When ordered Ba0.25Ca0.75PAs (Cm) is calculated with PBEsol, the ΔH_f is -0.73 eV atom⁻¹.
When Ca3BBiO3 (P63/mmc) (on the lattice of Ca3BSbO3) is calculated with PBEsol (remark: without LO-TO splitting), the highest Γ-point phonon frequency is 1266 1/cm.
When Cr2MnMo3V6 (Cmmm) (+1.2% [010] uniaxial strain) is calculated with PBEsol (remark: without LO-TO splitting), the highest Γ-point phonon frequency is 338 1/cm.
We ran LDA on Y3Ni2Au (P4/mmm) (on the lattice of Y3Ni2Cu) and found that its electronic DOS in a window of about ±0.2 eV centered on the Fermi energy is 0.729 states/eV per atom.
When HgAg2GeS2Te2 (C2) (-4.5% [010] uniaxial strain) is calculated with PBEsol (remark: without LO-TO splitting), the highest Γ-point phonon frequency is 349 1/cm.
When ordered CaS0.25Se0.75 (Cmmm) ((001)-plane biaxial strain: -3.6%) is calculated with PET-OMAD-S (machine-learned potential), the atomic volume is 23.3 A^3/atom.
When Fe5ZrO3 (P31m) (with the lattice vectors of ZrTi5O3) is calculated with PBEsol, the theoretical band gap E_g is 0.00 eV.
When Pd3W (I4/mmm) (+2% [110] uniaxial strain, lateral dimensions fixed) is calculated with TM, the electronic DOS in a window of about ±0.2 eV centered on the Fermi energy is 0.683 states/eV per atom, the Fermi velocity averaged over the Fermi surface is 3.771 10⁵ m/s, the energy difference ΔE with respect to the unstrained lattice is 7.165 meV per atom and the σ_uniaxial (tensile > 0) is 7.722 GPa.